{"compound": "Co₄Ni", "space_group": "Immm", "method": "DFT (r2SCAN)", "density of states within about 0.2 eV of the Fermi level [states/eV per atom]": 0.865, "spin polarisation near the Fermi level [%]": -69.96, "largest spin moment on one atom [μB]": 1.893}
{"compound": "TaS₂", "system": "N on the S site (N_{S}) in a sheet, dopant: N, 4.17%", "method": "MS-B86bl", "work function [eV]": 5.1}
{"compound": "CrRh2", "system": "(010) film, about 14 Å thick ({10-10} on the underlying hexagonal axes)", "method": "hybrid DFT (HSE06)", "work function [eV]": 4.9}
{"compound": "UAuCu₄", "space_group": "F4̄3m", "system": "Zn on the Cu site (Zn_{Cu}), dopant: Zn, 6.25%", "method": "DFT (PBEsol)", "remark": "not the ground state", "lattice constant a [Å]": 7.041, "mean distance from the doped site to its 6 nearest neighbours [Å]": 2.493, "change in volume per atom [%]": 0.904}
{"compound": "Ni₅Sn", "space_group": "Cmmm", "system": "(100) slab, 5.5 Å slab", "method": "DFT (r2SCAN)", "remark": "doubtful", "work function [eV]": 4.7}
{"compound": "CaLaCuSe₂Te", "space_group": "Cmcm", "system": "Mg on the Cu site (Mg_{Cu}), on 1 of 6 sublattice sites", "method": "DFT (PBEsol)", "substitution energy [eV]": -0.2}
{"compound": "Ti2TaGe2", "space_group": "P4/mbm", "method": "DFT (r2SCAN)", "density of states within about 0.2 eV of the Fermi level [states/eV per atom]": 0.413}
{"compound": "Hf₂TeS₃", "space_group": "P3̄m1", "method": "TM", "remark": "doubtful: it includes the strain energy of another functional's geometry", "formation energy [eV per atom]": -1.5}
{"compound": "La₂RhAl₄Ge₂", "space_group": "I4/mmm", "method": "DFT (PBEsol)", "bulk modulus [GPa]": 87}
{"compound": "TlGaO2", "space_group": "Ima2", "system": "(010) surface, 8.0 Å film", "method": "hybrid DFT (HSE06)", "calculated band gap [eV]": 2.8}
{"compound": "Pd₅Au", "space_group": "C2/m", "method": "DFT (r2SCAN)", "lattice constant a [Å]": 4.829, "lattice constant b [Å]": 8.357, "lattice constant c [Å]": 4.838}
{"compound": "Pd₂AgSb", "space_group": "Fm3̄m", "method": "PET-MAD-S 1.6 (machine-learned potential)", "shear modulus (Hill average) [GPa]": 17.86, "Young's modulus (Hill average) [GPa]": 51.54, "elastic constant C11 [GPa]": 155.4, "elastic constant C12 [GPa]": 146.5, "elastic constant C44 [GPa]": 40.56, "Poisson's ratio (Hill average)": 0.443}
{"compound": "MgZn4Te5", "space_group": "I-4m2", "system": "Se substituting for Te (site 1 of 3), 1 in 25", "method": "DFT (r2SCAN)", "lattice constant a [Å]": 4.349, "lattice constant c [Å]": 30.99, "mean distance from the doped site to its 4 nearest neighbours [Å]": 2.507, "change in volume per atom [%]": -0.866}
{"compound": "Y₃AgGa₁₂", "space_group": "P4/mmm", "system": "neutral Y monovacancy (V_{Y}) (site 1 of 2), pure-element reservoirs, 32-atom supercell", "method": "r2SCAN+SOC", "remark": "doubtful: it includes the strain energy of another functional's geometry", "formation energy [eV]": 3.2}
{"compound": "WMo2S5Te", "system": "neutral S vacancy (site 5 of 5) in a sheet, 27-atom cell, from the pure elements", "method": "DFT (r2SCAN)", "formation energy [eV]": 3.0}
{"compound": "CaNb₃O₈", "space_group": "P1", "system": "Ti on the Nb site (Ti_{Nb}) (site 3 of 3), on 1 of 9 sublattice sites", "method": "DFT (PBEsol)", "remark": "doubtful: it relaxed to a cell whose proportions differ from the given one's by over 8%", "density of states within about 0.4 eV of the Fermi level [states/eV per atom]": 0.258, "spin polarisation near the Fermi level [%]": 11.13, "net spin moment of the cell [μB]": 0.729, "largest spin moment on one atom [μB]": 0.094}